Calculated properties

We ran r2SCAN on Ca4IrSb [C2/c] and found that its E_f is -0.68 eV per atom.
We ran r2SCAN+rVV10 on RbPbP [P3m1] and found that its E_f is -0.37 eV per atom.
When Ni4In [I4/m] is calculated with r2SCAN, the E_f is 0.00 eV per atom.
When IrAgZn2 [P4/mmm] is calculated with r2SCAN, the E_f is -0.17 eV per atom.
When Tl4ScCl7 [C2/m] is calculated with r2SCAN+rVV10, the E_f is -1.63 eV per atom.
When CrFe2Ni5 [I4/mmm] is calculated with r2SCAN, the E_f is -0.04 eV per atom.
We ran r2SCAN on Ni4CuIn [F-43m] and found that its E_f is 0.05 eV per atom.
When La2Pd2Cu [C2/m] is calculated with r2SCAN, the E_f is -0.65 eV per atom.